Computed values

Formula & System & Functional & Remark & Result \\
\hline
bare MgO(100) & surface Mg atom (bonded to 5 O, and to F of the adsorbate; level with the adsorbate-free surface's top heavy atom) beside intact adsorbed hexafluoroacetylacetone (enol), coverage 0.71 per nm² & PBEsol ΔSCF on r2SCAN+rVV10 geometries & its lab check passed, but had no case like this; at best metastable, as a reacted form is lower; a bond of the surface opens & magnesium 2p3/2 core-electron binding energy shift (ΔCEBE) from the same level in the substrate 0.98 eV \\
hydroxylated α-cristobalite SiO$_{2}$(101) (single silanols, 4.9 OH/nm²) & Mg atom (bonded to 4 N, and to O of the surface) of intact adsorbed bis(N,N'-diisopropylacetamidinato)magnesium, θ = 0.61 nm⁻² & HSE06 ΔSCF on r2SCAN+rVV10 geometries & not checked against measurements; at best metastable, as a reacted form is lower & core-level Mg 2p3/2 binding-energy shift (relative to Mg bonded to 4 N in gaseous Mg(iPr-amd)2) 0.95 eV \\